First-principles data

## Sn2AsF in Pmn21, at 0.5 GPa
rev-vdW-DF2 results
distance from As to its farthest first-shell neighbor: 2.783 Å
volumetric strain: -1.811 %

## Sb₂AsPO₁₀ in C2, no. 5, -0.75% strain applied along the [001] axis
DFT (PBE) results
distance from As to its farthest first-shell neighbor: 1.719 Å
mean lateral strain ε_lat: 0.056 %

## Ga4AlAsPSb3 in Cm, +1.5% uniaxial strain along [001]
DFT (PBE) results
distance from As to its farthest first-shell neighbor: 2.550 Å
mean lateral strain ε_lat: -0.257 %

## In3P2As in Pmm2, -2% biaxial strain in the (001) plane
r2SCAN meta-GGA results
distance from As to its farthest first-shell neighbor: 2.616 Å
(001) out-of-plane strain: 2.132 %

## ordered GaP₀.₆₂₅As₀.₃₇₅ in Pm, no. 6, (100) biaxial strain, ε = +1%
DFT (PBE) results
distance from As to its farthest first-shell neighbor: 2.496 Å
(100) out-of-plane strain: -0.495 %

## ordered As₂S₁.₅Se₁.₅ in Cm, no. 8, (100) biaxial strain, ε = -1.5%
PBE+D3(BJ) results
distance from As to its farthest first-shell neighbor: 2.786 Å
(100) out-of-plane strain: 1.020 %

## ordered NbAs₀.₅P₀.₅ in Imm2, no. 44, +1.5% strain applied along the [001] axis
DFT (PBEsol) results
distance from As to its farthest first-shell neighbor: 2.612 Å
mean lateral strain ε_lat: -0.397 %

## In₅AlP₂As₄ in Pm, no. 6, (001) biaxial strain, ε = -1.6%
DFT (PBE) results
distance from As to its farthest first-shell neighbor: 2.663 Å
(001) out-of-plane strain: 0.811 %

## ordered In₀.₅Al₀.₅P₀.₅As₀.₅ in Pmm2, no. 25, +0.5% strain applied along the [001] axis
DFT (PBEsol) results
distance from As to its farthest first-shell neighbor: 2.602 Å
mean lateral strain ε_lat: -0.170 %

## ordered In₀.₁Ga₀.₁Al₀.₈As in Cm, no. 8, (100) biaxial strain, ε = +1%
DFT (PBE) results
distance from As to its farthest first-shell neighbor: 2.654 Å
(100) out-of-plane strain: -0.557 %

## nickel diarsenide in C2/c, no. 15, +1% strain applied along the [001] axis
DFT (PBEsol) results
distance from As to its farthest first-shell neighbor: 2.487 Å
mean lateral strain ε_lat: -0.267 %

## Al₇Ga₂P₃As₆ in Cm, no. 8, -4.5% strain applied along the [100] axis
DFT (PBEsol) results
distance from As to its farthest first-shell neighbor: 2.452 Å
mean lateral strain ε_lat: 1.219 %

## InGaPAs in Pmm2, -1.2% uniaxial strain along [010]
DFT (PBE) results
distance from As to its farthest first-shell neighbor: 2.633 Å
mean lateral strain ε_lat: 0.289 %

## Co2SbAsS2 in P21, +1.6% biaxial strain in the (001) plane
DFT (PBE) results
distance from As to its farthest first-shell neighbor: 2.443 Å
(001) out-of-plane strain: -0.553 %

## In₆PAs₅ in Cm, no. 8, (100) biaxial strain, ε = -4.5%
r2SCAN meta-GGA results
distance from As to its farthest first-shell neighbor: 2.616 Å
(100) out-of-plane strain: 4.756 %

## In₂Ga₃AsN₄ in P1, no. 1
DFT (PBEsol) results
distance from As to its farthest first-shell neighbor: 2.515 Å

## orthorhombic zinc monoarsenide
DFT (PBE) results
distance from As to its farthest first-shell neighbor: 2.711 Å

## Al4As3Sb in Cm, +1% biaxial strain in the (010) plane
DFT (PBE) results
distance from As to its farthest first-shell neighbor: 2.544 Å
(010) out-of-plane strain: -0.556 %

## In₂AlAs₃ in Cc, no. 9, (010) biaxial strain, ε = -1%
DFT (PBEsol) results
distance from As to its farthest first-shell neighbor: 2.634 Å
(010) out-of-plane strain: 0.720 %

## ordered GaP₀.₅As₀.₅ in Cm, no. 8, (001) biaxial strain, ε = +4.5%
DFT (PBE) results
distance from As to its farthest first-shell neighbor: 2.558 Å
(001) out-of-plane strain: -2.846 %

## Nb₆AsP₅ in Cm, no. 8, -1% strain applied along the [001] axis
DFT (PBE) results
distance from As to its farthest first-shell neighbor: 2.609 Å
mean lateral strain ε_lat: 0.336 %

## In₂Ga₃N₂As₃ in Imm2, no. 44, +1% strain applied along the [100] axis
DFT (PBE) results
distance from As to its farthest first-shell neighbor: 2.607 Å
mean lateral strain ε_lat: -0.299 %

## GeAs₂S₂Te₂ in Cm, no. 8, under 4 GPa
DFT (PBEsol) results
remark: doubtful: the result may have an error that comes from the set-up or the analysis
distance from As to its farthest first-shell neighbor: 2.997 Å

## GaAlNAs in Pmm2, -2% uniaxial strain along [001]
DFT (PBEsol) results
distance from As to its farthest first-shell neighbor: 2.379 Å
mean lateral strain ε_lat: 0.762 %

## TaNbAsP in Imm2
DFT (PBE) results
distance from As to its farthest first-shell neighbor: 2.629 Å

## Ga3AlAs4 in Pmm2, +1% uniaxial strain along [100]
DFT (PBEsol) results
distance from As to its farthest first-shell neighbor: 2.462 Å
mean lateral strain ε_lat: -0.243 %

## MnFeAs₂O₆ in Cm, no. 8, (001) biaxial strain, ε = -0.5%
DFT (PBE) results
distance from As to its farthest first-shell neighbor: 1.871 Å
(001) out-of-plane strain: 0.898 %

## ordered Na₀.₅Li₀.₅AsSe₂ in Cm, no. 8, -2% strain applied along the [010] axis
DFT (PBEsol) results
distance from As to its farthest first-shell neighbor: 2.745 Å
mean lateral strain ε_lat: 0.618 %

## Ca₂Mg₄AsBi₃ in Cm, no. 8, +2.4% strain applied along the [001] axis
DFT (PBE) results
distance from As to its farthest first-shell neighbor: 2.791 Å
mean lateral strain ε_lat: -0.595 %

## In2Ga2AlAs5 in Imm2, +2.4% biaxial strain in the (001) plane
DFT (PBEsol) results
distance from As to its farthest first-shell neighbor: 2.628 Å
(001) out-of-plane strain: -2.500 %

## AlB₃As₄ in Imm2, no. 44, under 4.5 GPa
r²SCAN+D3(BJ) results
distance from As to its farthest first-shell neighbor: 2.119 Å
volumetric strain: -4.110 %

## In₂GaPAs₂ in Imm2, no. 44, (100) biaxial strain, ε = +1%
DFT (PBE) results
distance from As to its farthest first-shell neighbor: 2.663 Å
(100) out-of-plane strain: -0.581 %